DFT results

| compound | symmetry | system | theory | remark | result |
|---|---|---|---|---|---|
| Ti2AlC | P63/mmc, no. 194 | vacancy-mediated In diffusion, substitutional on the Al site, paired with V_Al | r²SCAN | - | Bader charge of In (in the lowest state) -1.13 e; magnetic moment of In (in the lowest state) 0 μB; relaxation volume (in the lowest state) 4.5 Å³; shortest In-Ti distance (in the lowest state) 2.87 Å; shortest In-Al distance (in the lowest state) 3.09 Å |
| substitutional indium on an tungsten site in a-W39Si23N38 | - | mean across local environments, one per site | r²SCAN | a learned potential made the glass | Bader charge of In 0.69 e; Bader volume of In 15.9 Å³; magnetic moment of In 0 μB; distance from In to its nearest atom 2.28 Å |
| In_i in amorphous CaMgSi2O6 | - | in the +3 charge state, mean over the most stable site of each cell | r²SCAN | a learned potential made the glass | Bader charge of In 2.01 e; net spin moment 0.0 μB |
| zinc-blende InP | F-43m | Cd on In's site next to P on In's site, charge +1, atom: In with 4 P at 2.54 to 2.66 Å, 4.1 Å from the defect | r²SCAN | - | Bader charge of In (ground state) 0.82 e; change in the Bader charge of In (from the perfect crystal) 0.00 e |
| CuAu-I ordered InGaAs2 | P-4m2 | Be on Ga's site next to a vacancy of As, In and Ga in alternate (001) planes (the real alloy is mostly random), charge +2, atom: In with 3 As at 2.57 to 2.58 Å, 3.1 Å from the defect | r²SCAN | - | Bader charge of In (ground state) 0.66 e; change in the Bader charge of In (from the perfect crystal) -0.05 e |